Task: estimate the DFT (r2SCAN) result for CaCoZn3 (Cmcm, orthorhombic).
Answer: Co–Co nearest-neighbor distance 2.45 Å, nearest-neighbour Co–Zn distance 2.47 Å and nearest-neighbour Ca–Zn distance 2.99 Å

Task: estimate the DFT (r2SCAN) result for La4GaAl (C2/m, monoclinic).
Answer: La–La nearest-neighbor distance 3.16 Å, nearest-neighbour La–Ga distance 3.26 Å and nearest-neighbour La–Al distance 3.30 Å

Q: What does DFT (r2SCAN) give for Sr2Ca8Zn (C2/m)?
A: The nearest-neighbour Ca–Zn distance is 2.99 Å, the Ca–Ca nearest-neighbor distance is 3.67 Å and the nearest-neighbour Sr–Ca distance is 3.85 Å.

Q: What does DFT (r2SCAN) give for Pr2PdGa12 (P4/nbm, tetragonal)?
A: The Ga–Ga nearest-neighbor distance is 2.46 Å, the nearest-neighbour Pd–Ga distance is 2.55 Å and the nearest-neighbour Pr–Ga distance is 3.20 Å.

Q: What does r2SCAN+U give for Ca3Ni2Si4O14 (C2/c, monoclinic)?
A: The nearest-neighbour Si–O distance is 1.60 Å, the nearest-neighbour Ni–O distance is 1.83 Å and the nearest-neighbour Ca–O distance is 2.27 Å.

Task: estimate the r2SCAN+rVV10 result for Sr2AgCl6 (P21/c).
Answer: nearest-neighbour Ag–Cl distance 2.44 Å and nearest-neighbour Sr–Cl distance 2.93 Å

Q: What does r2SCAN+U give for pyroxene CaNiGe2O6?
A: The nearest-neighbour Ge–O distance is 1.72 Å, the nearest-neighbour Ni–O distance is 2.07 Å and the nearest-neighbour Ca–O distance is 2.36 Å.

Q: What does DFT (r2SCAN) give for Ti3RhGe2 (Immm)?
A: The nearest-neighbour Rh–Ge distance is 2.60 Å, the nearest-neighbour Ti–Ge distance is 2.60 Å and the nearest-neighbour Ti–Rh distance is 2.62 Å.